r2SCAN+rVV10 on r2SCAN geometries predicts that one impact of a neutral 25 eV Kr atom on monolayer of WSe2 (incident along the normal, on a line that passes 0.51 Å from Se at the top and 1.48 Å from W 1.7 Å below the top, slab at 0 K, at the moment of the greatest force on the projectile) (remark: not checked against measurements; one trajectory, not a mean) has a potential energy (relative to the slab at rest and the projectile far away) of 12.63 eV.

r2SCAN predicts that one impact of a neutral 50 eV Ar atom on (2×1)-O phase on Mo(110), with half a monolayer of O in threefold hollow sites (normal incidence, impact parameter 0.72 Å to O (1.1 Å above the top) and 0.97 Å to Mo (0.1 Å below the top), slab at 0 K, at the instant of peak force on the projectile) (remark: not checked against measurements; one trajectory, not a mean) has a potential energy (relative to the slab at rest and the projectile far away) of 32.42 eV.

r2SCAN gives one impact of a neutral 25 eV He atom on Si(100)-(2×1), with one H on each dimer atom (incident along the normal, aimed at a point 0.1 Å from the highest Si atom, on a line that passes 0.58 Å from H 1.4 Å above the top and 0.10 Å from Si at the top, slab at 0 K, at the moment of the greatest force on the projectile) (remark: not checked against measurements; one trajectory, not a mean) a potential energy (relative to the slab at rest and the projectile far away) of 12.51 eV.

r2SCAN+rVV10 on r2SCAN geometries gives one impact of a neutral 25 eV Kr atom on bare monoclinic HfO2(-111) (incident along the normal, aimed at a point 0.1 Å from the highest Hf atom, on a line that passes 1.69 Å from O at the top and 0.10 Å from Hf 0.9 Å below the top, slab at 0 K, at the moment of the greatest force on the projectile) (remark: not checked against measurements; one trajectory, not a mean) a potential energy (relative to the slab at rest and the projectile far away) of 17.93 eV.

PBEsol on r2SCAN geometries predicts that one impact of a neutral 25 eV H atom on rearranged form of amorphous Si3N4 with F and NH (incident along the normal, aimed at a point 0.1 Å from the highest Si atom, on a line that passes 0.69 Å from F 0.6 Å above the top and 0.10 Å from Si 0.8 Å below the top, slab at 0 K, at the moment of the greatest force on the projectile) (remark: not checked against measurements; one trajectory, not a mean; a learned potential made the glass) has a potential energy (relative to the slab at rest and the projectile far away) of 19.23 eV.

PBEsol on r2SCAN geometries predicts that one impact of a neutral 50 eV Ar atom on amorphous SiO2 with 1.4 free OH groups per nm² (θ = 75°, impact parameters 1.09 Å to O at 0.7 Å below the top and 0.87 Å to Si at 1.7 Å below the top, T = 0 K, snapshot at maximum force on the projectile) (remark: not checked against measurements; one trajectory, not a mean; a learned potential made the glass) has a potential energy (relative to the slab at rest and the projectile far away) of 18.41 eV.